- 2H-WSe2, Cl_Se–Ta_W center: HSE06 total magnetic moment in charge state 0 0 μB